{"compound": "Ru-Ir compound Ru₅Ir", "space_group": "P-6m2", "system": "Ag substitutional on Ru (Ag_Ru) (site 2 of 3), x_Ag = 2.22%", "method": "PBEsol", "DOS near E_F (about ±0.4 eV) [states/eV per atom]": 0.811}